Simulation summary

Within DFT-HSE06, Cu2Cr [I4/mmm, #139] (on the lattice of CrAu2) is found to have a density of states within about 0.4 eV of the Fermi level of 0.291 states/eV per atom and a largest spin moment on one atom of 4.169 μB. Within r2SCAN+rVV10, SnVW2S8 [Imm2, #44] (-2.25% biaxial strain in the (010) plane) is found to have a density of states within about 0.4 eV of the Fermi level of 0.205 states/eV per atom, a spin polarisation near the Fermi level of 32.14 % and a largest spin moment on one atom of 1.256 μB. Zr2Se3Te [C2/m, #12] (+0.5% uniaxial strain along [010]) was studied in rev-vdW-DF2, where its density of states within about 0.4 eV of the Fermi level equals 0.230 states/eV per atom, its energy relative to the unstrained cell equals 0.107 meV/atom and its uniaxial stress, positive in tension equals 0.379 GPa. GaAu2Se3 [Cc, #9] was studied in DFT-r2SCAN, where its density of states within about 0.4 eV of the Fermi level equals 0.413 states/eV per atom. Ag4SeF2 [P21/m, #11] was studied in MS-B86bl, where its density of states within about 0.4 eV of the Fermi level equals 0.199 states/eV per atom. Pt4UB [P6/mmm, #191] was studied in HISS (remark: doubtful: the cells may be in different spin or electronic states, so their differences needn't come from the stated change), where its density of states within about 0.4 eV of the Fermi level equals 0.269 states/eV per atom, its spin polarisation near the Fermi level equals 3.79 % and its largest spin moment on one atom equals 2.024 μB. Ga4Ag4Se7Te [P3m1, #156] was studied in rev-vdW-DF2, where its density of states within about 0.4 eV of the Fermi level equals 0.475 states/eV per atom. Within BEEF-vdW, Ti4MgCaO8 [Amm2, #38] is found to have a density of states within about 0.4 eV of the Fermi level of 0.453 states/eV per atom.